Calculated properties

Task: estimate the PET-OMat-S (machine-learned potential) result for ordered Zr0.5Ti0.5N(010) [C2/m] (thickness t = 4.7 Å).
Answer: surface energy 2.49 J/m2

Q: What does GGA-PBEsol give for vacancy-ordered double perovskite cesium hexachloroplatinate(IV)?
A: The static dielectric constant is 5.6.

Q: What does PBE+D3(BJ) give for substitutional antimony on the sulfur site (site 1 of 2) in WSeS (tungsten sulfide selenide) [P-6m2] (1 of 12 replaced) (remark: doubtful)?
A: The net spin moment of the cell is 0.185 μB and the largest spin moment on one atom is 0.029 μB.

Task: estimate the LDA result for the (11-20) surface of HfWCN [P3m1] (5.9 Å film).
Answer: density of states within about 0.2 eV of the Fermi level 0.540 states/eV per atom

Task: estimate the GGA-PBEsol result for ordered Ge0.5Si0.5O2(100) [Pmn2_1] (thickness t = 8.3 Å).
Answer: mean distance to the nearest neighbour 1.752 Å, distance between the film's outermost nuclei 7.539 Å and shortest distance between two atoms 1.658 Å

Task: estimate the PET-OMat-S (machine-learned potential) result for Ta6CN2 [P-31m].
Answer: elastic constant C44 139.7 GPa, Poisson's ratio (Hill average) 0.316, longitudinal speed of sound in a polycrystal 5.316 km/s, transverse speed of sound in a polycrystal 2.757 km/s and elastic Debye temperature 384.4 K

Q: What does GGA-PBE give for Ag substituting for Au (site 2 of 3) in Pt6Au5Zn [P-6m2] (6.67% Ag)?
A: The density of states within about 0.4 eV of the Fermi level is 0.515 states/eV per atom.

Task: estimate the PBE0@PBE result for the (11-20) surface of MgZnSSe [P3m1] (7.9 Å film).
Answer: ionization energy 7.25 eV

Q: What does PET-OMat-S (machine-learned potential) give for the (100) surface of BaSi (barium monosilicide) [Cmcm] (thickness t = 4.9 Å)?
A: The surface energy is 0.49 J/m2.

Task: estimate the GGA-PBEsol result for hexagonal MnCoGe(11-20) [P6_3/mmc] (thickness t = 4.1 Å) (remark: doubtful: it includes the strain energy of another functional's geometry).
Answer: surface energy 2.02 J/m2

Q: What does PBEsol+D3(BJ) give for a neutral phosphorus-on-boron antisite in GaBP2 [R3m] (pure-element reservoirs, 28-atom supercell) (remark: doubtful: it includes the strain energy of another functional's geometry)?
A: The formation energy is 0.95 eV.

Task: estimate the LDA result for a neutral cadmium vacancy (next to 3 S and 1 Te) in ordered CdS0.5Te0.5 [P3m1] (pure-element reservoirs, 36-atom supercell).
Answer: formation energy 2.33 eV